Simulation summary

We ran PBEsol on HSE06 geometries on a vacancy of O next to a vacancy of Zr in HfZrO4 [Pc] (polar orthorhombic phase, Hf and Zr in alternate (001) planes, charge -1, spin 1/2, on the O site with 1 Hf and 2 Zr at a mean 2.11 Å, about C1 symmetry, nucleus: Zr with 7 O at 2.07 to 2.27 Å, 3.79 Å from the atom with the most spin) (remark: this charge is never the stable one; the isotropic part is numerically unsure by about 3 MHz; the isotropic part lacks core polarization) and found that its a_iso(⁹¹Zr) is 5.08 MHz.